We ran r2SCAN + T-matrix and Boltzmann transport on Ti on C's site in 4H-SiC (P63mc) (4H polytype, hexagonal (h) C site, charge +2, Ti relaxed off the site, like an interstitial beside a vacancy, no free-carrier scattering, averaged over directions) (remark: this method missed its lab check on dopants that give free carriers; the defect's scattering is probably a little low; rough, as it's largely extrapolated to long waves) and found that its lattice thermal conductivity at 300 K for a defect concentration of 1 × 10²¹ cm⁻³ is 63.8 W/(m·K).